First-principles data

formula	system	method	remark	result
InGaZnO$_4$ (amorphous, low density, 5.24 g/cm³)	In atom (bonded to 5 O; 3.00 Å from the defect) at an O vacancy holding one H (charge -1; as H on metal; the missing O was bonded to 2 Ga and 1 Zn; nearest metals Zn at 1.5 Å, Ga at 1.7 Å, Ga at 2.1 Å, In at 3.3 Å and In at 3.8 Å)	HSE06 on r2SCAN geometries	such values missed their lab check, which had only other elements; a learned potential made the glass; metals trap two of the electrons, and in HSE06 such forms are almost never as stable as charge +1; the sign means little, as η is near 1	¹¹⁵In quadrupolar coupling constant C_Q -255 MHz
am-In$_2$O$_3$	In atom (bonded to 6 O; 3.68 Å from the defect) at interstitial H (charge -1; as a hydroxyl; nearest metals In at 2.6 Å, In at 2.7 Å, In at 3.0 Å, In at 3.1 Å and In at 3.2 Å)	DFT (r2SCAN)	such values missed their lab check, which had only other elements; a learned potential made the glass; it may ionize in a larger cell; metals trap two of the electrons, and in HSE06 such forms are almost never as stable as charge +1; includes a lasting rearrangement of the glass; the sign means little, as η is near 1	¹¹⁵In quadrupolar coupling constant C_Q 149 MHz; quadrupolar asymmetry parameter η$_Q$ 0.96
amorphous indium zinc oxide with an atomic In:Zn ratio of 1:1	In atom (bonded to 6 O at 2.02 to 2.41 Å), quenched sample no. 4, free of defects	LAK on r2SCAN geometries	such values missed their lab check, which had only other elements; a learned potential made the glass	¹¹⁵In quadrupolar coupling constant C_Q -337 MHz
amorphous In-Ga oxide (In:Ga = 2:1)	In atom (bonded to 5 O; to 6 O without the defect; 3.60 Å from the defect) at an O vacancy (charge +2; the missing O was bonded to 1 In and 2 Ga; nearest metals Ga at 2.1 Å, In at 2.4 Å, Ga at 2.6 Å, In at 3.3 Å and In at 3.3 Å)	HSE06 on r2SCAN geometries	such values missed their lab check, which had only other elements; a learned potential made the glass	¹¹⁵In quadrupolar coupling constant C_Q -377 MHz